{"compound": "MgGeSi2N4", "space_group": "I-4", "method": "SevenNet-0 (machine-learned potential)", "remark": "doubtful: it relaxed to a cell whose proportions differ from the given one's by over 8%", "elastic constant C11 [GPa]": 228.0, "elastic constant C12 [GPa]": 124.7, "elastic constant C13 [GPa]": 131.6, "elastic constant C33 [GPa]": 200.9, "elastic constant C44 [GPa]": -27.59}
{"compound": "tetragonal ZrGeSi2S8", "space_group": "I-4, #82", "method": "MACE-MPA-0 (machine-learned potential)", "elastic constant C11 [GPa]": 88.04, "elastic constant C12 [GPa]": 65.11, "elastic constant C13 [GPa]": 43.66, "elastic constant C33 [GPa]": 48.63, "elastic constant C44 [GPa]": -39.40}
{"compound": "LaYO3", "space_group": "P3m1", "method": "MACE-MPA-0 (machine-learned potential)", "elastic constant C11 [GPa]": 186.0, "elastic constant C12 [GPa]": 132.7, "elastic constant C13 [GPa]": 80.81, "elastic constant C33 [GPa]": 138.8, "elastic constant C44 [GPa]": 62.37}
{"compound": "CoIn2", "space_group": "I4/mmm", "method": "SevenNet-0 (machine-learned potential)", "elastic constant C11 [GPa]": 115.4, "elastic constant C12 [GPa]": 70.01, "elastic constant C13 [GPa]": 55.19, "elastic constant C33 [GPa]": 85.08, "elastic constant C44 [GPa]": -12.34}